r2SCAN run on O-vacancy defect near the Hf0.5Zr0.5O2(100) (orthorhombic)/SiO2 (amorphous) interface, site 0.7 Å inside orthorhombic Hf0.5Zr0.5O2, counted from interface 1, coordinated to 1 Hf and 1 Zr (remark: one site in one model; the same calculation in HSE06 missed its lab check) finished: transition level above valence band of orthorhombic Hf0.5Zr0.5O2 (+2/+1) = 3.58 eV, transition level above valence band of orthorhombic Hf0.5Zr0.5O2 (+1/0) = 4.11 eV